Calculated properties

## Hf2ZrTa3Mn6 (#65)
PET-OMat-S (machine-learned potential) results
frequency of the lowest Γ-point optical mode (negative values denote imaginary frequencies): 84.69 cm^-1

## CsYTe2 (#164)
AM05 results
cell volume per atom: 39.0 Å³/atom

## ZrAgCu (#187)
HSE06 results
D(E) averaged from about 0.2 eV below to about 0.2 eV above E_F: 0.557 states/eV per atom
average v_F: 5.192 10⁵ m/s

## WRu2Ge (#123)
HSE06 results
elastic tensor component C13: 224.9 GPa
elastic tensor component C33: 447.9 GPa
elastic tensor component C44: 100.4 GPa
ν (Hill average): 0.319
polycrystalline longitudinal sound velocity: 5.839 km/s
transverse acoustic velocity v_T in polycrystalline form: 3.008 km/s

## V3CrB8 (#191)
r2SCAN results
formation energy per atom: -0.67 eV atom⁻¹

## HfZrCB (#123)
SCAN results
remark: doubtful: it includes the strain energy of another functional's geometry
formation energy per atom: -0.72 eV atom⁻¹

## Y2BiO2 (I4/mmm), +2.4% biaxial strain in the (100) plane
rMS-RPBEl results
remark: doubtful
ΔE vs. the undeformed cell: 6.370 meV per atom

## Ag3ZrF7 (#8), at the lattice parameters of Ag3TiF7
HSE06 results
theoretical VBM–CBM gap: 3.30 eV